First-principles data

Within r2SCAN, Ba$_7$CuAl$_{17}$Se$_{32}$ (P1, triclinic) is found to have a ΔE$_f$ of -1.40 eV/atom.

Within HSE06, DyZnAsO (P4/nmm, tetragonal) is found to have a ΔE$_f$ of -1.97 eV/atom.

Within r2SCAN+rVV10, Cs$_2$BaIn$_4$B$_4$N$_4$ (P$\bar{6}$m2, hexagonal) is found to have a ΔE$_f$ of -0.90 eV/atom.

Li$_{12}$Zr$_4$Nb$_4$Te$_7$SeO$_{48}$ (P1, triclinic) was studied in r2SCANh, where its ΔE$_f$ equals -2.12 eV/atom.